Calculated properties

compound  system  functional  remark  on-site force constant of Cu along the softest direction [eV/Å²]  Cu self-force constant in the principal direction of intermediate stiffness [eV/Å²]  on-site spring constant k$_{max}$ of copper in the direction of greatest stiffness [eV/Å²]
wurtzite gallium(III) nitride  copper dopant on a gallium site ($\mathrm{Cu_{Ga}}$), charge q = 0, 2S = 2  PBEsol  its small supercell probably lowers the symmetry; rough, as its electronic state depends on the k-points; sensitive to a small gap between the defect's levels  7.5  9.4  12.5